Computed values

Crystal, Space group, System, Theory, Remark, Result
indium gallium zinc oxide, "P2/m, #10", "silver atom occupying a gallium lattice site, Ga and Zn ordered in rows, charge 0, atom: O with 1 Ga at 1.95 Å, 1 Ag at 2.02 Å and 2 Zn at 2.06 Å, 2.0 Å from the defect", HSE06 ΔSCF on r2SCAN geometries, such values missed their lab check, O 1s core-level shift relative to the same site in the perfect crystal 0.50 eV; O 1s binding energy minus its site-averaged value in the defect-free lattice 0.57 eV
diamond cubic Si, Fd-3m, "vanadium (V, which isn't a vacancy) on Si's site, charge 0, spin 1/2, about D2d symmetry, nucleus: Si with 4 Si at 2.36 Å, 5.94 Å from the atom with the most spin, mean of 4 alike", PBEsol on HSE06 geometries, the ground state is unsure; not a gapped ground state in this method; sensitive to the k-mesh; the isotropic part lacks core polarization, ²⁹Si isotropic hyperfine coupling constant 2.16 MHz; anisotropic part b of the silicon-29 hyperfine interaction (where A∥ = a + 2b) 0.39 MHz